First-principles data

Calculations on orthorhombic silver copper sulfide (Pbcm, No. 57) with r2SCANh yield a heat of formation of -0.2 eV per atom.
With DFT-PBE, we obtain for Cs5GdSe4 (P-4m2) a heat of formation of -1.3 eV per atom.
Calculations on MnNiSi (P-62m) with r2SCAN+rVV10 yield a heat of formation of -0.5 eV per atom.
With DFT-r2SCAN, we obtain for tetragonal Ba2MnCd2As2O2 (I4/mmm, No. 139) a heat of formation of -1.5 eV per atom.
Experimentally, AuCl (I41/amd) has a formation enthalpy of -34.7 kJ/mol, or -0.18 eV/atom (298.15 K). With r2SCAN+D4, we obtain for orthorhombic gold(I) chloride (Cmme, No. 67) a heat of formation of -0.3 eV per atom.
Calculations on rhombohedral SrCr(BO3)2 (R-3, No. 148) with r2SCAN+rVV10 yield a heat of formation of -2.7 eV per atom.
With DFT-HSE06, we obtain for SiONH (P32) a heat of formation of -1.6 eV per atom.
With DFT-r2SCAN, we obtain for tetragonal BaMnN2 (I-42d, No. 122) a heat of formation of -0.7 eV per atom.
With r2SCAN+rVV10, we obtain for orthorhombic Tl2PdSe2 (Pbam, No. 55) a heat of formation of -0.4 eV per atom.
With r2SCAN+rVV10, we obtain for orthorhombic RbFeSBr2 (Cmcm, No. 63) a heat of formation of -1.1 eV per atom.
Calculations on orthorhombic CaYAs (Pnma, No. 62) with DFT-PBE yield a heat of formation of -0.8 eV per atom.
With DFT-r2SCAN, we obtain for orthorhombic Rb3YP2 (Ibam, No. 72) a heat of formation of -0.8 eV per atom.